DFT results

formula; symmetry; method; shear modulus [GPa]; Young's modulus [GPa]; Poisson ratio; density [g/cm³]; hydrostatic bulk modulus [GPa]; universal anisotropy index
Mg3MoO6; R3; r²SCAN; 79.3; 202; 0.28; 4.20; 150; 0.32